Computed values

r²SCAN+rVV10 run on fluorine-passivated α-Al₂O₃(0001) with 15.3 fluorine atoms per nm², top Al atom (originally bonded to 3 O and 3 F) carrying 2 Cl (the surface has 2 F fewer), 1.37 nm² surface cell (remark: a state may be metastable) finished: net Bader charge on the Al atom = 2.57 e, total Bader charge of the ligands = -1.62 e, outward relaxation of the Al atom = 0.08 angstrom, minimum Al-surface bond length = 1.77 angstrom, number of bonds anchoring the aluminum atom to the surface that remain = 4
r²SCAN+rVV10 run on fivefold-coordinated site on the α-AlF₃ (011̄2) surface, top Al atom (originally bonded to 5 F), 1.92 nm² surface cell finished: net Bader charge on the Al atom = 2.66 e, minimum Al-surface bond length = 1.73 angstrom